compound & symmetry & case & theory & remark & result \\
\hline
Ti2FePt2CuAl2 & P-4m2 & Li substituting for Cu, 1 in 4 & DFT-PBEsol & - & N(E) within ~0.4 eV of E$_F$ 0.507 states/eV per atom; DOS spin polarization near E$_F$ 20.49 %; total magnetization of the cell 5.755 μB; maximum atom-resolved spin moment 1.521 μB \\
ordered CdS$_{0.2}$Se$_{0.2}$Te$_{0.6}$ & P1 & point defect Ga$_{\mathrm{Cd}}$ (next to 1 S, 2 Se and 1 Te), 1/15 substitution & DFT-HSE06 & doubtful: it includes the strain energy of another functional's geometry & ΔE$_{sub}$ 1.28 eV \\
NiIn$_2$Te$_4$ & I-4 & point defect Sb$_{\mathrm{Te}}$, 1/20 substitution & DFT-r2SCAN & - & lattice constant a 6.035 Å; c lattice constant 12.27 Å; change in average atomic volume -0.581 % \\
CuZrI$_6$ & C2 & point defect V$_{\mathrm{I}}^{0}$ (next to 1 Zr), simulation box of 32 atoms & r2SCAN+rVV10 & - & total magnetization of the cell 3 μB; maximum atom-resolved spin moment 0.352 μB \\
InGa$_6$As$_7$ & Cm & point defect Bi$_{\mathrm{As}}$ (site 5 of 7), 1/21 substitution & M06-2X & - & calculated widest gap in the density of states around E$_F$ 3.715 eV; calculated HOMO-LUMO energy gap ΔE$_{HL}$ 3.715 eV \\
ordered Hf$_{0.4}$Zr$_{0.6}$S$_{1.4}$Se$_{0.6}$ & - & point defect Sn$_{\mathrm{Hf}}$ (next to 2 S and 4 Se) in a sheet, 1/4 substitution & optB86b-vdW & - & EA 5.68 eV \\
ordered Sc$_2$PSe$_{0.75}$S$_{0.25}$ & Fmm2 & - & DFT-r2SCAN & - & N(E) within ~0.4 eV of E$_F$ 0.370 states/eV per atom; ΔH$_{mix}$ relative to Sc$_2$PSe (Pmmn) and Sc$_2$PS (Pmmn) 3.323 meV atom⁻¹ \\
LiTiAlGa & Pmm2 & - & DFT-r2SCAN & - & calculated energy band gap 0.00 eV \\
MgAg$_3$Ga$_3$(10-11) surface & R-3m & 12.6 Å thick film & DFT-r2SCAN & - & electron work function 4.37 eV \\
AgSb3 & R-3m & (10-10) surface, 12.1 Å film & DFT (LDA) & - & calculated energy band gap 0.00 eV \\
Sr4Zn & I4/m & (101) surface, 14.9 Å film & DFT-r2SCAN & - & N(E) within ~0.2 eV of E$_F$ 1.181 states/eV per atom \\
Ba$_2$SrCl$_6$ & P-62m & point defect S$_{\mathrm{Cl}}$ (12-fold site), S doping level: 2.78% & DFT-PBEsol & - & total magnetization of the cell 1 μB; maximum atom-resolved spin moment 0.708 μB \\